DFT results

1. ordered PtS0.4Se0.6Te (P3m1), Bi_Te (site 4 of 5), site fraction 1/15: r²SCAN+D3(BJ)-ATM DOS near E_F (about ±0.4 eV) 0.290 states/eV per atom
2. PtIr3 (I4/mmm): r²SCAN+SOC DOS near E_F (about ±0.4 eV) 1.064 states/eV per atom